Task: estimate the DFT (r2SCAN) result for Sn at the (10-12)[1-210] symmetric tilt grain boundary in hcp Ru (substituting for Ru, 5.84 solute atoms per nm²).
Answer: minimum Sn-Ru distance 2.65 Å, shortest Sn–Sn interatomic distance 2.70 Å, q_Bader(Sn solute) 0.44 e and change in grain boundary normal expansion with respect to the clean boundary 0.33 Å